{"compound": "Cl", "space_group": "Cmce", "system": "at 6 GPa", "method": "LDA", "lowest optical phonon at the zone centre (negative if imaginary) [cm⁻¹]": 64.61}
{"compound": "Sc3GaAlSb5", "space_group": "Imm2", "method": "PET-MAD-S 1.6 (machine-learned potential)", "lowest optical phonon at the zone centre (negative if imaginary) [cm⁻¹]": 25.12}
{"compound": "ScTiNi4Al2", "space_group": "P-6m2", "method": "HSE06", "lowest optical phonon at the zone centre (negative if imaginary) [cm⁻¹]": 102.3}
{"compound": "hexagonal potassium bismuthide", "space_group": "P63/mmc", "system": "under 2 GPa", "method": "PET-OMAD-S+D3(BJ) (machine-learned potential)", "lowest optical phonon at the zone centre (negative if imaginary) [cm⁻¹]": 30.52}
{"compound": "Hg3MgS2Se2", "space_group": "Cmm2", "method": "PET-MAD-S 1.6 (machine-learned potential)", "lowest optical phonon at the zone centre (negative if imaginary) [cm⁻¹]": 17.41}
{"compound": "GdNiPb2", "space_group": "P4/nmm", "method": "PET-OMat-S (machine-learned potential)", "lowest optical phonon at the zone centre (negative if imaginary) [cm⁻¹]": -26.93}
{"compound": "Pt2Zn", "space_group": "Fd-3m", "method": "PET-OMAD-S (machine-learned potential)", "lowest optical phonon at the zone centre (negative if imaginary) [cm⁻¹]": -91.12}
{"compound": "wurtzite CdO", "space_group": "P63mc", "system": "-2% uniaxial strain along [11-20]", "method": "PET-OMat-S (machine-learned potential)", "lowest optical phonon at the zone centre (negative if imaginary) [cm⁻¹]": 61.89}